otherwise H-terminated Si(110), band of the symmetric Si-H stretch of SiH3 bonded to Ge (one mode per cell) at the reacting site before the step SiH3* → SiH* + H2(g) (at two bonded surface atoms (Ge-SiH3 and Ge-H)), 1.3 nm² supercell; rev-vdW-DF2 (remark: not checked against measurements); infrared intensity (per cell, field normal to the surface): 31 km/mol
amorphous In-Ga-Zn-O (In:Ga:Zn = 1:3:2), O atom (bonded to 3 Ga; 2.75 Å from the defect) at an O vacancy holding two H (charge +2; as one H on metal and a hydroxyl; the missing O was bonded to 1 Ga and 3 Zn; nearest metals Ga at 1.7 Å, Zn at 2.1 Å, Zn at 2.2 Å, Zn at 2.7 Å and Ga at 3.0 Å); DFT-r2SCAN (remark: not checked against measurements; a learned potential made the glass; includes a lasting rearrangement of the glass; without the cell's charged background, about 0.2 eV higher per unit of positive charge; with the core hole its sign may differ); initial-state O 1s binding-energy shift (relative to its element's mean in the defect-free film): 0.62 eV; initial-state O 1s binding-energy shift (relative to the same atom without the defect): 0.07 eV
interstitial F at the (211) twin boundary in θ-CuAl2, Γ = 1/0.74 atoms/nm²; DFT-PBEsol (remark: not checked against measurements); segregation energy from an interstitial site in bulk CuAl2 (negative if bound) (most stable site): -0.43 eV
4H-SiC (space group P63mc), Na on Si's site, 4H polytype, quasi-cubic (k) Si site, neutral, 3 unpaired electrons; HSE06 (partly with r2SCAN force constants) + T-matrix (remark: not checked against measurements; leaves out scattering by the defect's spin or reorientation; the change in the bonds probably reaches beyond the atoms calculated; from a small supercell, whose images affect the defect strongly); resonant phonon-scattering frequency: 5.1 THz
amorphous-phase InGaZnO4, H atom (neighbours Ga at 1.75 Å (which has 4 O), In at 2.00 Å (4 O); nearest O at 2.41 and 2.52 Å) at interstitial H (charge -1; as H on metal; nearest metals Ga at 1.8 Å, In at 2.0 Å, Zn at 2.3 Å, Ga at 2.9 Å and In at 3.2 Å); LAK on r2SCAN geometries (remark: such values missed their lab check, which had only other elements; a learned potential made the glass; usually not the lowest form at this charge; includes a lasting rearrangement of the glass); quadrupole coupling C_Q of ²H: 0.053 MHz; field-gradient asymmetry η: 0.14
bare W(110), reaction C5H7O2* + H2 → Hacac + H* at a full inhibitor layer of acetylacetone (enol) (bound by Hacac → C5H7O2* + ½ H2; 2.7 per nm²), 1.48 nm² cell, gas at 10 Pa; transition-state theory on rev-vdW-DF2//r2SCAN+rVV10 (remark: r2SCAN+rVV10 missed its lab check on layers' densities and losses; the loss may only thin the layer); log10 of the net rate per site in s⁻¹, ignoring competing reactions (150 °C): -17.8; log10 of the net rate per site in s⁻¹, ignoring competing reactions (250 °C): -11.0; log10 of the net rate per site in s⁻¹, ignoring competing reactions (350 °C): -7.6; log10 of the net rate per site in s⁻¹, ignoring competing reactions (450 °C): -5.3
the gas-phase ion-pair formation e⁻ + RhCp(chd) → Rh(chd)⁺ + Cp⁻ + e⁻, chd: 1,3-cyclohexadiene; ωB97M-V//ωB97X-D3(BJ) (remark: not checked against measurements); thermochemical threshold energy at 0 K: 8.44 eV
otherwise unpassivated Si(001)-(2×1) with Ge in the topmost layer, reaction GaCH3* → Ga* + CH3* (decomposition of an adsorbed fragment; the group's CH3 moves to a surface Ge atom that is two bonds from its site) bridging the two atoms of one dimer (Ge and Ge), surface cell area 2.36 nm²; r2SCAN+rVV10 (remark: the surface rearranged as it relaxed); length of the new C-Ge bond in the product: 1.97 Å
gas-phase dissociation TaF5(NCMe) → TaF5 + MeCN, NCMe: acetonitrile; PBE0-D3(BJ)//ωB97X-D3(BJ) (remark: not checked against measurements); bond dissociation energy at 0 K: 0.94 eV
gas-phase reaction ZrCl3(OSiH3) → ZrCl3 + OSiH3; a collision-limit estimate on ωB97M(2)//PBE0-D3(BJ) (remark: not checked against measurements); log10 of an upper bound on the high-pressure rate constant in s⁻¹ (200 °C): -42.7; log10 of an upper bound on the high-pressure rate constant in s⁻¹ (300 °C): -32.0; log10 of an upper bound on the high-pressure rate constant in s⁻¹ (400 °C): -24.5
gas-phase dissociation TaCl3(NEtMe) → TaCl3 + NEtMe; ωB97M-V//ωB97X-D3(BJ) (remark: not checked against measurements; a ground state's spin is unsure; spin-contaminated); bond dissociation energy at 0 K: 3.73 eV
the reaction chd* → cyclo[CH2CHCHCHCHCH]* + H* on Co(0001), chd: 1,3-cyclohexadiene; rev-vdW-DF2; C-H distance in the transition state (breaking bond): 1.39 Å; magnitude of the transition state's imaginary frequency (rigid slab): 658 cm-1; net Bader charge on the adsorbate in the transition state: -0.53 e; zero-point correction to the forward barrier: -0.13 eV
Pd2In (space group Pnma), r2SCAN structure, axes b < a < c; r2SCAN + spin-orbit coupling + Boltzmann transport with a constant mean free path (remark: the same calculation in r2SCAN missed its lab check; the mean Hall coefficient's sign depends on the scattering that is assumed; so anisotropic that a polycrystal's value can lie far from the mean); ordinary weak-field Hall coefficient at 295 K (negative if electron-like) (field along a): 0.876 ×10⁻¹⁰ m³/C; ordinary weak-field Hall coefficient at 295 K (negative if electron-like) (field along b): -2.89 ×10⁻¹⁰ m³/C; ordinary weak-field Hall coefficient at 295 K (negative if electron-like) (field along c): 1.61 ×10⁻¹⁰ m³/C; ordinary weak-field Hall coefficient at 295 K (negative if electron-like) (averaged over directions): -0.135 ×10⁻¹⁰ m³/C
isomerization of the cyclic adsorbate cyclo[CCCH2CH2CH(O)CCHCH2]* to ring-opened CCHCH2CCCH2CH2CHO* on Ir(211); rev-vdW-DF2 (remark: this method missed its lab check); activation barrier from the adsorbed reactant: 0.87 eV
non-crystalline SiCN hydrogenated to 21 at.% H (cell formula Si46N32C26H28), reaction Si-H + NH3 → Si-NH2 + H2 of one molecule with one Si-H bond, at one 1.49 Å Si–H bond selected for a low transition-state energy, attacked Si coordinated by 1 H and 3 C, leaving H by 1 Si; rev-vdW-DF2 on r2SCAN+rVV10 geometries (remark: the same calculation in r2SCAN+rVV10 missed its lab check on reaction energies; the glass is a bond-switching model; this glass's gap and easiest reactions may be those of defects); reaction energy (from the free gas and the empty glass, with the by-product removed to the gas, negative if favourable): -0.55 eV
bilayer 3R-MoS2 with stacking sequence AbA-BcB from bottom to top, out-of-plane pressure of 4 GPa, stacking labeled bottom to top, anions in uppercase; optB86b-vdW (remark: not checked against measurements); electrostatic potential step (vacuum above minus below): -109.6 mV; interlayer shear mode of rigid layers: 34.3 cm-1; interlayer breathing mode of rigid layers: 58.1 cm-1; splitting of the top two valence bands at K: 123 meV; mean electrostatic potential at the upper layer's atoms minus the lower's: -105.9 mV
the reaction Mo(PhEt)2(g) + 22/3 (CH3)2NNH2(g) → Mo(s) + 22/3 CH3NCH2(g) + 22/3 HCN(g) + 26/3 CH4(g), PhEt: ethylbenzene; CCSD(T) with measured sublimation enthalpies; reaction enthalpy at 298 K: 0.86 eV
amorphous indium zinc oxide with an atomic In:Zn ratio of 1:3, O atom (bonded to 2 In and 2 Zn; to 3 In and 2 Zn without the defect; 2.88 Å from the defect) at an O vacancy (charge 0; the missing O was bonded to 1 In and 3 Zn; nearest metals Zn at 1.7 Å, Zn at 1.9 Å, In at 2.2 Å, Zn at 2.4 Å and Zn at 3.1 Å); LAK on r2SCAN geometries (remark: such values missed their lab check; a learned potential made the glass; it may ionize in a larger cell); quadrupole coupling C_Q of ¹⁷O: 1.19 MHz
w-AlN, Cr-for-Al substitution (Cr_Al); G0W0 from r2SCAN + r2SCAN relaxation energies (remark: less sure for a partly filled d or f shell; a charge may not be stable; an unsure finite-size correction; the host's gap may be too narrow; not converged with the cell's size; not checked against measurements); transition level above valence band (+3/+2): 0.35 eV
F out-diffusion at the Si-terminated tetragonal MoSi2(112) surface, areal density 1.2 F atoms/nm², from the strongest binding site no more than 2.15 Å below the surface to the strongest one on it; r2SCAN+rVV10 + harmonic transition-state theory on rescaled rev-vdW-DF2 geometries and vibrations (remark: not checked against measurements; a host atom moved far off its site; the saddle leads to a state with a displaced host atom); log10 of the rate constant in s⁻¹ (200 °C): 1.8; log10 of the rate constant in s⁻¹ (300 °C): 3.8; log10 of the rate constant in s⁻¹ (400 °C): 5.1
the gas-phase dissociative ionization e⁻ + Ge(O)Me2 → Ge(O)Me + CH3⁺ + 2 e⁻; PBE0-D3(BJ)//ωB97X-D3(BJ) (remark: not checked against measurements); thermochemical threshold energy at 0 K: 12.78 eV
gas-phase dissociative ionization e⁻ + MgCl(OiPr) → Mg(OiPr) + Cl⁺ + 2 e⁻; CCSD(T)//ωB97X-D3(BJ) (remark: not checked against measurements); thermochemical threshold energy at 0 K: 17.69 eV
reaction [VO2(H2O)4]⁺ + C6H8O7 ⇌ [VO(C6H7O7)(OH)(H2O)]⁺ + 3 H2O in water, ligand, in any protonation state: citrate; LC-ωPBE-D3(BJ)/SMD//B3LYP-D4 with no outer waters (remark: not checked against measurements, and ωB97M-V/SMD's mean absolute error on binding constants is 8.1 log units); log10 of the equilibrium constant at 25 °C: 4.6
amorphous SiO2 with 4.1×10¹⁴ OH/cm², reaction [C2H3O2]* + Hf(OtBu)4 → OtBu* + [C2H3O2]Hf(OtBu)3 (Hf(OtBu)4 = tetrakis(tert-butoxo)hafnium) at a full inhibitor layer of acetic acid (bound by AcOH + OH* → C2H3O2* + H2O; 3.4 per nm²), 1.45 nm² slab cell, gas phase at 10 Pa; transition-state theory on optB88-vdW//r2SCAN+rVV10 (remark: not checked against measurements; an unconfirmed saddle; one patch of a glass that a learned potential made; the slab has a lower form; with estimated vibrations); log10 of the rate constant of the reaction from the adsorbed state in s⁻¹ (250 °C): 2.1